First-principles data

Formula; Symmetry; Theory; Result
scheelite-type sodium perrhenate; -; r2SCAN meta-GGA; "minimum rhenium–oxygen bond distance d_min 1.73 Å; minimum sodium–oxygen bond distance d_min 2.50 Å"
CsMgBr3; P63/mmc; r2SCAN+rVV10; "minimum magnesium–bromine bond distance d_min 2.66 Å; minimum cesium–bromine bond distance d_min 3.78 Å"